titanium aluminum nitride Ti2AlN (P63/mmc, hexagonal), migration of the Ge interstitial / optB86b-vdW on r²SCAN geometries (remark: not checked against measurements) / migration barrier (within the (001) plane): 0.14 eV / upper bound on the migration barrier (in all three dimensions): 6.89 eV / solution energy at the highest saddle (against bulk Ge): 1.85 eV
titanium disilicide (TiSi2) (Cmcm, orthorhombic), Ni diffusing by the vacancy mechanism, on Ti's site, paired with a vacancy of Ti, axes a < c < b / optB86b-vdW on r²SCAN geometries (remark: not checked against measurements; activation energies built on it missed their lab check) / migration barrier (along [100]): 3.61 eV / upper bound on the migration barrier (within the (010) plane): 4.03 eV / upper bound on the migration barrier (in all three dimensions): 5.69 eV / top of the highest hop in which the guest moves (above the lowest guest-vacancy pair): 3.65 eV
niobium disilicide (NbSi2) (P6222, hexagonal), migration of the Re interstitial / PBEsol on r²SCAN geometries (remark: not checked against measurements) / migration barrier (in all three dimensions): 1.38 eV / solution energy at the highest saddle (against bulk Re): 5.48 eV
intermetallic ScAl (Pm-3m, cubic), Bi diffusing by the vacancy mechanism, on Al's site, paired with a vacancy of Al / optB86b-vdW on r²SCAN geometries (remark: not checked against measurements; the whole cell distorts, so it may depend on the cell's size; an upper bound; activation energies built on it missed their lab check) / migration barrier (in all three dimensions): 2.41 eV / top of the highest hop in which the guest moves (above the lowest guest-vacancy pair): 1.80 eV
diffusion of the Ni self-interstitial along the coincidence interface of Si-terminated NiSi2(111) with N-terminated TiN(111), matched at 7:12 surface cells, rotated by 10.9°, TiN strained by -2.8% and -2.8% / GGA-PBEsol (remark: the same calculation in r2SCAN missed its lab check; an idealized interface) / migration barrier (along [-101]): 1.09 eV / migration barrier (along [1-21]): 1.09 eV
Ti2CN (I41/amd, tetragonal), migration of the Pt interstitial, an ordered alloy / PBEsol on r²SCAN geometries (remark: not checked against measurements) / migration barrier (along [100]): 1.38 eV / migration barrier (in all three dimensions): 1.56 eV / solution energy at the highest saddle (against bulk Pt): 10.60 eV / energy of the true interstitial above the lowest form, where it takes a host atom's site: 1.02 eV / migration barrier as a true interstitial, never resting on a host atom's site: 0.36 eV
MoSi2 (I4/mmm), interstitial Si / GGA-PBEsol (remark: the same calculation in r2SCAN missed its lab check on diffusion in compounds) / migration barrier (in the basal plane): 0.36 eV
titanium monosilicide (TiSi) (Pnma, orthorhombic), migration of the Pt interstitial, axes b < c < a / RPBE on r²SCAN geometries (remark: not checked against measurements) / migration barrier (along [010]): 1.70 eV / migration barrier (in all three dimensions): 1.87 eV / solution energy at the highest saddle (against bulk Pt): 4.38 eV / energy of the true interstitial above the lowest form, where it takes a host atom's site: 0.08 eV / migration barrier as a true interstitial, never resting on a host atom's site: 1.62 eV
cubic boron nitride, migration of the Mo interstitial, path: the lowest for long-range travel, charge +2 / r²SCAN (remark: not checked against measurements) / migration barrier: 1.71 eV
ruthenium monosilicide (RuSi) (Pm-3m, cubic), Ag diffusing by the vacancy mechanism, on Ru's site, paired with a vacancy of Ru / RPBE on r²SCAN geometries (remark: not checked against measurements; an upper bound; activation energies built on it missed their lab check) / migration barrier (in all three dimensions): 3.38 eV / top of the highest hop in which the guest moves (above the lowest guest-vacancy pair): 1.55 eV
Ti2N (P42/mnm), Zn migration by the vacancy mechanism, on Ti's site, paired with a vacancy of Ti / r²SCAN (remark: not checked against measurements; activation energies built on it missed their lab check) / migration barrier (along [001]): 2.25 eV / upper bound on the migration barrier (in all three dimensions): 2.27 eV
molybdenum mononitride (MoN) (Pnma, orthorhombic), migration of the Ge interstitial, axes b < c < a / PBEsol on r²SCAN geometries (remark: not checked against measurements; the perfect host can distort, which makes this less sure) / migration barrier (along [010]): 3.20 eV / migration barrier (within the (100) plane): 3.25 eV / upper bound on the migration barrier (in all three dimensions): 3.96 eV / solution energy at the highest saddle (against bulk Ge): 10.07 eV / energy of the true interstitial above the lowest form, where it takes a host atom's site: 2.33 eV / migration barrier as a true interstitial, never resting on a host atom's site: 2.96 eV
alpha-quartz germanium dioxide, migration of the Cu interstitial, path: the lowest for long-range travel along one line, charge +2 / r²SCAN (remark: not checked against measurements) / migration barrier: 0.19 eV
NiSi2 (Fm-3m), Os migration by the interstitial mechanism / PBEsol on r²SCAN geometries (remark: not checked against measurements) / migration barrier (in all three dimensions): 4.16 eV / solution energy at the highest saddle (against bulk Os): 4.77 eV
Au (Fm-3m), Ni migration by the vacancy mechanism, on Au's site, paired with a vacancy of Au / optB86b-vdW on r²SCAN geometries (remark: not checked against measurements) / migration barrier (in all three dimensions): 0.84 eV / top of the highest hop in which the guest moves (above the lowest guest-vacancy pair): 0.84 eV / solute-vacancy binding energy (positive if they attract): 0.03 eV
nickel monosilicide (NiSi) (Pnma, orthorhombic), migration of the Be interstitial, axes b < a < c / RPBE on r²SCAN geometries (remark: not checked against measurements) / migration barrier (along [010]): 1.52 eV / migration barrier (within the (100) plane): 1.65 eV / migration barrier (in all three dimensions): 1.70 eV / solution energy at the highest saddle (against bulk Be): 2.48 eV
zinc-blende InP (F-43m), Ti migration by the interstitial mechanism, path: the lowest for long-range travel, charge +4 / HSE / migration barrier: 2.31 eV
intermetallic IrAl (Pm-3m, cubic), Au diffusing by the vacancy mechanism, on Al's site, paired with a vacancy of Al / r²SCAN (remark: not checked against measurements; the ideal crystal is unstable in this method; activation energies built on it missed their lab check) / migration barrier (in all three dimensions): 2.42 eV / top of the highest hop in which the guest moves (above the lowest guest-vacancy pair): 2.42 eV
diffusion of the pair of substitutional Si and a vacancy on Ru sites along the Σ5 (210)[001] symmetric tilt grain boundary in CsCl-type RuAl / GGA-PBEsol (remark: not checked against measurements; a path might leave an antisite behind) / migration barrier (along [1-20]): 5.46 eV / migration barrier in the easiest direction minus the bulk's: -0.16 eV / migration barrier in the easiest direction minus the bulk's, plus the segregation energy: -3.07 eV
niobium nitride Nb4N3 (I4/mmm, tetragonal), Ni diffusing by the vacancy mechanism, on Nb's site, paired with a vacancy of Nb / optB86b-vdW on r²SCAN geometries (remark: not checked against measurements; a lower path may be missing; activation energies built on it missed their lab check) / migration barrier (within the (001) plane): 3.38 eV / upper bound on the migration barrier (in all three dimensions): 3.38 eV / top of the highest hop in which the guest moves (above the lowest guest-vacancy pair): 0.62 eV
CaF2 (Fm-3m), Br migration by the interstitial mechanism, path: the lowest for long-range travel, charge +1 / HSE (remark: not checked against measurements) / migration barrier: 1.17 eV / migration volume (positive if pressure raises the barrier): -2.7 Å³ / slope of the migration barrier with tensile biaxial strain in the (001) plane (minimum over orientations): 19 meV/% / slope of the migration barrier with tensile biaxial strain in the (001) plane (maximum over orientations): 24 meV/% / slope of the migration barrier with tensile strain under uniaxial stress along [110] (minimum over orientations): -27 meV/% / slope of the migration barrier with tensile strain under uniaxial stress along [110] (maximum over orientations): 40 meV/%
diffusion of the pair of substitutional O and a vacancy on N sites in bulk WC-type TaN / r²SCAN (remark: not checked against measurements) / migration barrier: 4.07 eV
cubic yttrium oxide, migration of the La interstitial, path: the lowest for long-range travel, charge +3 / r²SCAN (remark: not checked against measurements) / migration barrier: 1.97 eV / migration volume (positive if pressure raises the barrier): 7.1 Å³ / slope of the migration barrier with tensile biaxial strain in the (001) plane (minimum over orientations): -190 meV/% / slope of the migration barrier with tensile biaxial strain in the (001) plane (maximum over orientations): 6 meV/% / slope of the migration barrier with tensile strain under uniaxial stress along [110] (minimum over orientations): -100 meV/% / slope of the migration barrier with tensile strain under uniaxial stress along [110] (maximum over orientations): 24 meV/%
TaB2 (P6/mmm), Cd migration by the vacancy mechanism, on Ta's site, paired with a vacancy of Ta / RPBE on r²SCAN geometries (remark: not checked against measurements; a structure wasn't relaxed in its final electronic state; activation energies built on it missed their lab check) / migration barrier (within the (001) plane): 5.79 eV / upper bound on the migration barrier (in all three dimensions): 7.62 eV / top of the highest hop in which the guest moves (above the lowest guest-vacancy pair): 0.60 eV